Calculated properties

Q: What does r²SCAN+U give for MnPdAsO6 (C2/c, #15)?
A: The electron eff. mass (22° off the (100) normal) is 0.79 m0, the electron effective mass at 7° from [10−1] is 1.2 m0 and the conduction-band effective mass along b is 8.9 m0.

Q: What does r²SCAN shifted to the HSE06 gap give for Ruddlesden-Popper barium orthostannate?
A: The direct optical absorption onset E_onset at 1 μm⁻¹ is 4.76 eV, the theoretical excess of the optical onset over the energy gap is 0.38 eV, the direct optical absorption onset E_onset at 10 μm⁻¹ is 5.21 eV, the direct contribution to the absorption coefficient at 589 nm is 0.00 per μm and the ideal solar conversion efficiency of a 0.5 micron thick PV cell without phonon-assisted absorption is 0.0 %.

Task: estimate the r2SCAN meta-GGA result for ScNi2Ge (P63/mmc, #194).
Answer: EFG tensor eigenvalue Vzz for Sc -1.81 ×10²¹ V/m², (Vxx − Vyy)/Vzz at the Sc site 0.00, Sc quadrupolar coupling magnitude 9.64 MHz, highest pure quadrupole resonance frequency of scandium 2.07 MHz, EFG tensor eigenvalue Vzz for Ni -3.17 ×10²¹ V/m² and (Vxx − Vyy)/Vzz at the Ni site 0.00

Task: estimate the r2SCAN meta-GGA result for Ca8Rh2In (C2, #5).
Answer: mean Bader basin volume V_Bader of Ca 21.5 Å3, mean Bader basin volume V_Bader of Rh 57.5 Å3 and mean Bader basin volume V_Bader of In 64.7 Å3

Q: What does r2SCAN meta-GGA give for Ni2Pt6Sn (C2/m, #12)?
A: The Ni 3d projected DOS at the Fermi level (states/eV per Ni atom) is 1.26, the Pt 5d projected DOS at the Fermi level (states/eV per Pt atom) is 0.66, the Sn 5s projected DOS at the Fermi level (states/eV per Sn atom) is 0.067 and the Sn 5p projected DOS at the Fermi level (states/eV per Sn atom) is 0.16.

Q: What does r²SCAN+U give for ZnMnCr2F8 (C2/m, #12)?
A: The elastic stiffness constant C11 is 152 GPa, the elastic stiffness constant C12 is 24.6 GPa, the elastic stiffness constant C13 is 82.3 GPa, the elastic stiffness constant C22 is 192 GPa, the elastic stiffness constant C23 is 77.0 GPa and the elastic stiffness constant C33 is 147 GPa.

Q: What does r²SCAN shifted to the HSE06 gap give for α-pentalithium gallate?
A: The direct optical absorption onset E_onset at 1 μm⁻¹ is 5.69 eV, the theoretical excess of the optical onset over the energy gap is 0.00 eV, the direct optical absorption onset E_onset at 10 μm⁻¹ is 6.11 eV, the direct contribution to the absorption coefficient at 589 nm is 0.00 per μm and the ideal solar conversion efficiency of a 0.5 micron thick PV cell without phonon-assisted absorption is 0.0 %.

Task: estimate the r2SCAN meta-GGA result for V2WPt8 (C2/m).
Answer: theoretical band-gap energy 0.00 eV